α-cristobalite SiO2(101) with 4.9 single silanols per nm², band of the bend of CH bonded to two C and Ru (mixed with the C-C stretch of CH bonded to two C and Ru; the 3rd highest in wavenumber of 5 such; 2 modes per cell) at the reacting site before the step O-Ru(C5H5)* + H2O → O-Ru(OH)* + CpH (earlier: RuCp2 binds at O-H and loses Cp as CpH), 1.6 nm² cell by r2SCAN+rVV10 → contribution of the assigned motion to the band 77 %
amorphous Si3N4 with surface NH2 (4.3 nm⁻²) and NH (4.3 nm⁻²), band of the bend of NH bonded to two Si (mixed with the antisymmetric Si-N stretch of NH bonded to two Si; the 2nd highest in wavenumber of 3 such; 3 modes per cell), 1.2 nm² cell by r2SCAN+rVV10 (remark: one small patch, and a learned potential made the glass) → contribution of the assigned motion to the band 80 %